DFT results

L12 Fe<sub>3</sub>Ga, Ag substituting for Fe, 1 in every 24 substituted
functional: hybrid DFT (HSE06)
remark: doubtful: the cells may differ in a second way, such as a distortion that only some of them made, so their differences needn't come from the stated change
electronic DOS in a window of about ±0.4 eV centered on the Fermi energy: 0.388 states/eV per atom
spin polarisation in the vicinity of the Fermi level: -27.50 %
total spin moment m<sub>s</sub> of the cell: 65.47 μ_B
highest spin magnetic moment among all atomic sites: 3.111 μ_B

InTe (C2/m), neutral In vacancy (site 1 of 3), 36-atom cell
functional: TASK
remark: doubtful
total spin moment m<sub>s</sub> of the cell: 0.500 μ_B
highest spin magnetic moment among all atomic sites: 0.070 μ_B

Mg4CdZnO6 (C2/m)
functional: GW (G₀W₀@r2SCAN)
calculated widest DOS gap near the Fermi level E<sub>F</sub>: 4.646 eV
calculated HOMO-LUMO energy gap ΔE<sub>HL</sub>: 4.646 eV

Cd4Zn3Se2Te5 (R3m)
functional: hybrid DFT (HSE06)
calculated widest DOS gap near the Fermi level E<sub>F</sub>: 1.181 eV
calculated HOMO-LUMO energy gap ΔE<sub>HL</sub>: 1.181 eV

CoPt<sub>8</sub>(100) (#139), d<sub>slab</sub> = 12.4 Å
functional: DFT (PBEsol)
⟨d<sub>NN</sub>⟩: 2.662 Å
slab thickness between the outermost nuclei: 10.80 Å
shortest interatomic contact: 2.605 Å

Zr<sub>3</sub>As<sub>2</sub>(100) (#62), d<sub>slab</sub> = 10.5 Å
functional: DFT (LDA)
remark: doubtful: it includes the strain energy of another functional's geometry
specific surface energy: 1.77 J m⁻²

Y<sub>3</sub>Rh<sub>2</sub>Sn, thin film exposing the (101) face, ~10 Å thick, indexed on the ordered crystal's axes, outermost Rh replaced by Pt
functional: DFT (LDA)
work function Φ: 3.94 eV

NiAgCu<sub>4</sub>Al<sub>2</sub>(11-20) (#160), d<sub>slab</sub> = 8.3 Å
functional: r2SCAN+rVV10
remark: doubtful
electronic DOS in a window of about ±0.2 eV centered on the Fermi energy: 0.382 states/eV per atom

ZrTi<sub>2</sub>In<sub>5</sub>(100) (#139), d<sub>slab</sub> = 8.5 Å
functional: hybrid DFT (HSE06)
electronic DOS in a window of about ±0.2 eV centered on the Fermi energy: 0.546 states/eV per atom

Mg7In2Ga2 (C2/m), Pb substituting for In, 1 in 6
functional: hybrid DFT (HSE06)
electronic DOS in a window of about ±0.4 eV centered on the Fermi energy: 0.317 states/eV per atom

Mg<sub>3</sub>Ga(10-11) (#166), d<sub>slab</sub> = 10.4 Å
functional: MS-B86bl
remark: doubtful: the cells may differ in a second way, such as a distortion that only some of them made, so their differences needn't come from the stated change
electronic DOS in a window of about ±0.2 eV centered on the Fermi energy: 0.312 states/eV per atom

HfZrN<sub>2</sub> (#59), neutral Zr-site vacancy, 32 atoms per supercell, pure elements as reference
functional: r2SCAN+D3(BJ)
energy of formation: 4.15 eV

Ni<sub>5</sub>Si<sub>2</sub> (#66)
functional: DFT (r2SCAN)
volume: 10.8 A^3/atom

CuZnBi(110) (#216), d<sub>slab</sub> = 4.4 Å
functional: hybrid DFT (HSE06)
remark: doubtful: it includes the strain energy of another functional's geometry
specific surface energy: 0.24 J m⁻²

Mg<sub>3</sub>Sc<sub>3</sub>Pd<sub>2</sub>Au (#189)
functional: hybrid DFT (HSE06)
remark: doubtful: it includes the strain energy of another functional's geometry
ΔE<sub>f</sub>: -0.66 eV per atom

As (P21/c)
functional: r2SCAN+D3(BJ)
bulk modulus: 32 GPa
experiment: As (R-3m): bulk modulus = 59 GPa

TiMo<sub>2</sub>S<sub>5</sub>Se (#8), two-dimensional (2D) nanosheet, 1 layer thick
functional: rVV10
remark: doubtful: the gap is so narrow that the bands may be crossed or inverted
calculated lowest direct bandgap: 0.180 eV

AlIn<sub>2</sub>Ga<sub>3</sub>PAs<sub>5</sub> (#146)
functional: r2SCANh
calculated band gap: 1.03 eV

LaNbSi<sub>3</sub> (#194)
functional: DFT (PBEsol)
remark: without LO-TO splitting
maximum zone-center phonon frequency (no LO-TO splitting): 472 1/cm

Hg<sub>2</sub>TeBr<sub>3</sub> (#14), neutral Hg-site vacancy (4-fold site), 24 atoms per supercell, pure elements as reference
functional: PET-OMat-S+D3(BJ) (machine-learned potential)
energy of formation: 1.58 eV

Nb<sub>4</sub>C<sub>5</sub> (#87)
functional: DFT (PBEsol)
electronic DOS in a window of about ±0.4 eV centered on the Fermi energy: 0.412 states/eV per atom

Pb<sub>3</sub>SnSe<sub>3</sub>Te (#38), Ga substituting for Pb (next to 4 Se and 2 Te), 1 in every 12 substituted
functional: hybrid DFT (HSE06)
remark: doubtful: it includes the strain energy of another functional's geometry
substitution energy: 0.96 eV

Ba<sub>2</sub>CaMg<sub>3</sub> (#123)
functional: PBEsol+D3(BJ)
electronic DOS in a window of about ±0.4 eV centered on the Fermi energy: 0.929 states/eV per atom

Mg3VRh4 (R-3m)
functional: rev-vdW-DF2
electronic DOS in a window of about ±0.2 eV centered on the Fermi energy: 0.445 states/eV per atom